Simulation summary

- gas-phase reaction Al(CH3)BrCl → Al(CH3)Cl + Br: ωB97M(2)//PBE0-D3(BJ) (remark: not checked against measurements) ΔH_rxn at 298 K 429.1 kJ/mol
- the gas-phase reaction Al(CH3CH(CH2)CH3)I2 → Al(CH3CH(CH2)CH3)I + I: r2SCAN-D4//PBE0-D3(BJ) (remark: not checked against measurements) ΔH_rxn at 298 K 330.3 kJ/mol